Calculated properties

AgRhGeS4 in Imma / DFT (PBEsol) / reciprocal of the direction-averaged inverse hole effective mass 0.602 m₀ / VRH shear modulus G 39.73 GPa / E_VRH 105.3 GPa / Hill-averaged Poisson ratio 0.325 / aggregate compressional wave velocity V_P 5.362 km s⁻¹
Cu2InAlSe3S in P1 / HISS / reciprocal of the direction-averaged inverse hole effective mass 0.489 m₀ / VRH shear modulus G 29.27 GPa / E_VRH 76.76 GPa / Γ-point frequency of the computational cell's topmost phonon branch 419.9 cm^-1 / energy of mixing ΔE_mix (reference states: Cu2InAlS4 and Cu2InAlSe4, both in space group I-4) 3.921 meV per atom / Hill-averaged Poisson ratio 0.311
Sr2Sc2O5 in C2/m / DFT (PBEsol) / reciprocal of the direction-averaged inverse hole effective mass 1.505 m₀ / VRH shear modulus G 58.58 GPa / E_VRH 152.9 GPa / Hill-averaged Poisson ratio 0.305 / aggregate compressional wave velocity V_P 6.713 km s⁻¹
InAl5As4P2 in P3m1 / r2SCAN meta-GGA / reciprocal of the direction-averaged inverse hole effective mass 0.353 m₀
IrPTe in P213 / r²SCAN+D3(BJ)-ATM / reciprocal of the direction-averaged inverse hole effective mass 0.347 m₀
KIn2F7 in Cmmm / MS-PBEl (remark: doubtful) / reciprocal of the direction-averaged inverse hole effective mass 4.437 m₀
Ba2SrW2O9 in R-3m / r2SCAN meta-GGA (remark: doubtful) / reciprocal of the direction-averaged inverse hole effective mass 1.653 m₀
NaLi2As in R3m / DFT (PBEsol) (remark: doubtful) / reciprocal of the direction-averaged inverse hole effective mass 0.228 m₀
CaSnTe2 in P4/mmm / DFT-LDA / reciprocal of the direction-averaged inverse hole effective mass 0.055 m₀
NaGeP in P63mc / WC / reciprocal of the direction-averaged inverse hole effective mass 0.410 m₀
Sr2CaSe3 in P-3m1 / DFT-LDA / reciprocal of the direction-averaged inverse hole effective mass 0.381 m₀ / VRH shear modulus G 32.79 GPa / E_VRH 81.33 GPa / stiffness matrix element C11 92.80 GPa / stiffness matrix element C12 26.99 GPa
SrPbHf2S2O4 in Cm / DFT (PBEsol) / reciprocal of the direction-averaged inverse hole effective mass 0.840 m₀ / VRH shear modulus G 65.57 GPa / E_VRH 151.8 GPa / Γ-point frequency of the computational cell's topmost phonon branch 731.3 cm^-1 / Hill-averaged Poisson ratio 0.158 / aggregate compressional wave velocity V_P 4.586 km s⁻¹